First-principles data

AuPd$_{2}$Hf$_{2}$, film with its surfaces parallel to the (001) planes, around 10 Å in thickness, indices relative to the ordered structure's axes, outermost Au exchanged for Ni
functional: HSE06
work function: 4.10 eV

IrW (1 1 0) surface (space group P4/mmm), 9.7 Å thick layer
functional: GAM
work function: 4.60 eV

Co$_{4}$CaAs$_{2}$, film with its surfaces parallel to the (100) planes, around 14 Å in thickness, indices relative to the ordered structure's axes, outermost As exchanged for Sb
functional: PBEsol
work function: 4.51 eV

Pt$_{2}$Te (0001) surface (space group P6$_{3}$/mmc), 8.7 Å thick layer
functional: r²SCAN
work function: 5.05 eV

Sn$_{6}$InRh$_{4}$ (1 0 0) surface (space group I$\bar{4}$2m), 10.3 Å thick layer
functional: r²SCAN
work function: 4.46 eV

GaZnScCa (1 1 0) surface (space group F$\bar{4}$3m), 4.9 Å thick layer
functional: PBEsol
work function: 2.86 eV

AlGa$_{2}$MgCa, film with its surfaces parallel to the (100) planes, about 11 Å thick, with germanium in place of the outermost aluminum
functional: PBEsol
work function: 3.84 eV

Fe$_{2}$CaSiP (1 0 0) surface (space group I4mm), 3.9 Å thick layer
functional: r²SCAN
remark: doubtful
work function: 3.90 eV